[DFT-HSE06] CsLuScF7 [No. 38] (remark: doubtful: it includes the strain energy of another functional's geometry): energy of mixing ΔE_mix (reference states: CsSc2F7 and CsLu2F7, both in space group Cmmm) = 7.533 meV atom⁻¹